{"compound": "BaSrPtAg", "space_group": "F4̄3m", "method": "r²SCAN", "abs. cross section per particle volume (small sphere in water, 400–700 nm) [μm²/μm³]": 19, "abs. cross section per particle volume (small sphere in water, 700–1350 nm) [μm²/μm³]": 11}
{"compound": "MnP-type ZrTe", "space_group": "Pnma", "method": "r²SCAN", "abs. cross section per particle volume (small sphere in water, 400–700 nm) [μm²/μm³]": 14, "abs. cross section per particle volume (small sphere in water, 700–1350 nm) [μm²/μm³]": 5.8}